Simulation summary

Within r2SCAN, Ba₁₇MgCr₁₂S₃₆ in P1 is found to have a largest atomic moment of 2.80 μB, a magnetisation of 0.00 T and a lead of parallel spins over the best other order of -28 meV per magnetic atom.

Au₅Al₄ in Immm was studied in r2SCAN, where its energy of the cheapest swap of two unlike atoms equals 0.25 eV.

Cu₈Sn in I4/mmm was studied in r2SCAN, where its spin polarisation of the current, negative for the minority spin equals 0.00 %, its lowest plasma frequency of any direction equals 7.40 eV, its highest plasma frequency of any direction equals 7.57 eV, its resistivity times mean free path equals 9.0 10⁻¹⁶ Ω m², its resistivity times mean free path, along the best axis equals 8.4 10⁻¹⁶ Ω m² and its resistivity times mean free path, along the worst axis equals 9.3 10⁻¹⁶ Ω m².

Li₂ZrS₃ in C2/m was studied in HSE06, where its computed least direct gap equals 2.31 eV.

Ca₂Ge₃O₈ in C2/m was studied in HSE06, where its computed band gap equals 5.09 eV.

Ti3O2 in R-3c was studied in r2SCAN, where its computed band gap equals 0.00 eV.

MgInCrSe₄ in Imma was studied in r2SCAN, where its shear modulus equals 26 GPa and its Young's modulus equals 69 GPa.

Within r2SCAN, Sc₂TiO₅ in Pnma is found to have a formation energy of -3.60 eV/atom.

The (113) surface plane of ordered AlAs₀.₅P₀.₅ in P4̄m2 was studied in r2SCAN, where its surface energy equals 1.18 J/m2.

The (100) surface plane of Ba₃Ge₅ in Cmcm was studied in LDA, where its surface energy equals 0.73 J/m2.

Within r2SCAN, the (001) surface of Ti7S12 in P-1 is found to have an adsorption energy of H by r2SCAN of -0.51 eV.

Lu₁₇Al₆WO₃₆ in P1 was studied in PBE0 (remark: the magnetic order is undecided), where its net magnetic moment equals 0.05 μB/atom.

HoZn₁₆Hf₇O₃₂ in C2/m was studied in r2SCANh (remark: 4f levels left out), where its computed band gap equals 0.00 eV.

Cd₂ZnO₃ in Imm2 was studied in HSE06, where its net magnetic moment equals 0.00 μB/atom.

RbInO2 in R-3m was studied in r2SCAN+rVV10, where its shear modulus equals 53 GPa and its Young's modulus equals 137 GPa.

Sn₃S₄ in C2/m was studied in r2SCAN+rVV10, where its density equals 4.75 g/cm³, its energy above competing phases equals 90 meV/atom and its cohesive energy equals 3.68 eV/atom.

Within r2SCAN, the (201) surface of W2Ga5 in P4/mbm (remark: on the Ga side of (201), O next to W, H to Ga and W) is found to have a barrier to splitting adsorbed H2O in r2SCAN of 0.93 eV, a barrier to splitting gaseous H2O in r2SCAN of 0.16 eV, an energy of H2O's fragments side by side in r2SCAN of -0.82 eV and a transition-state energy for splitting H2O in r2SCAN of 0.164 eV.

Cu₂GeSeS₂ in Cmc2₁ was studied in derived from HSE06, and from the study of doping limits (r2SCAN, against HSE06's band edges), where its span between the two doping limits equals 1.33 eV.

The (101̄1) surface plane of Nb₂Ni₃Si Laves phase was studied in r2SCAN, where its surface energy equals 2.67 J/m2.

The (211) surface plane of ordered Hf₀.₅Zr₀.₅Os in Fm3̄m was studied in r2SCAN, where its surface energy equals 2.91 J/m2.

Within the study of doping limits (r2SCAN, against HSE06's band edges), chalcopyrite lithium indium ditelluride is found to have a n-type doping limit below the conduction-band bottom of 0.32 eV and a p-type doping limit above the valence-band top of 0.39 eV.

VW12Mo11O48 in Cmmm was studied in r2SCAN+U, where its largest atomic moment equals 1.75 μB, its magnetisation equals 0.65 T and its lead of parallel spins over the best other order equals 2 meV per magnetic atom.

Within the study of a defect (r2SCAN, against HSE06's band edges), interstitial Mg in SrNb8O14 in Pbam is found to have a defect's formation energy in mid-gap, under the growth that favours it of 0.11 eV and an interstitial's formation energy in mid-gap, from its element of -1.90 eV.

ScNi₅ in P6/mmm was studied in r2SCAN, where its surface energy of the lowest termination of the easiest face equals 1.99 J/m².